DFT results

- RbCaCO$_{3}$F (space group P$\bar{6}$2m, no. 189): DFT-HSE06 ε$_{inf}$ 2.28, refractive index 1.51, birefringence δ 0.104, below-bandgap Fresnel reflectance 0.041, electronic polarizability α$_{e}$ 7.68 Å³ per formula unit
- SrRu2P2 (space group I4/mmm): DFT-r2SCAN Δa/a$_{0}$ in percent at a ΔV/V$_{0}$ of 1% 0.13, percent expansion of the c axis for 1% volume expansion 0.75